Computed values

NiGeTeO6 [P-31c] | r2SCAN+U | Néel point 16 K | magnetic transition temperature (MFA) 22 K | Curie-Weiss temperature θ_CW -21 K
Ca₂NiPt₄Sn₃ intermetallic [P4̄m2] | DFT-r2SCAN | intraband plasma frequency 3.56 eV | root mean square (RMS) electron velocity on the Fermi surface 4.73 ×10⁵ m/s | electrical resistivity times electron MFP 19.2 ×10⁻¹⁶ Ω m² | plasma frequency along the direction where it is lowest 2.63 eV | plasma frequency along the direction where it is highest 3.95 eV | resistivity scaling figure of merit ρλ for the best axis 15.7 ×10⁻¹⁶ Ω m²
VMnCo2 [P4/mmm] | DFT-r2SCAN | worst-axis resistivity scaling figure of merit ρ_0 × λ 14.5 ×10⁻¹⁶ Ω m² | current spin polarisation P -45 %
Sc₂ZnIn intermetallic [P4/mmm] | DFT-r2SCAN | L* value 78 | CIE a* 2 | CIELAB yellow-blue coordinate b* 4 | C* (CIELAB color) 4